Computed values

- InGaZnO₄ in a low-density amorphous state at 4.75 g/cm³, In atom (neighbours O at 2.02, 2.09, 2.10 and 2.16 Å; nearest metal In at 3.23 Å; 2.33 Å from the defect) at an O vacancy (charge +1; the missing O was bonded to 3 In and 1 Ga; nearest metals In at 2.0 Å, In at 2.3 Å, In at 2.5 Å, Ga at 2.7 Å and Zn at 3.5 Å): LAK on r2SCAN geometries (remark: not checked against measurements; a learned potential made the glass; the isotropic part lacks core polarization; this form is never the stable one in HSE06) ¹¹⁵In hyperfine tensor average (A_xx + A_yy + A_zz)/3 442 MHz, smallest-magnitude principal value of the ¹¹⁵In hyperfine tensor 418 MHz, intermediate-magnitude principal value of the ¹¹⁵In hyperfine tensor 422 MHz, ¹¹⁵In HFCC (largest-magnitude principal component) 486 MHz